Computed values

r2SCAN run on W substituting for Ru at the Σ9 (221)[1-10] symmetric tilt grain boundary in CsCl-type RuAl, 1.25 solute atoms per nm² (remark: not checked against measurements) finished: E_seg at the most stable site vs. the same site type in bulk RuAl (negative if bound) = -1.06 eV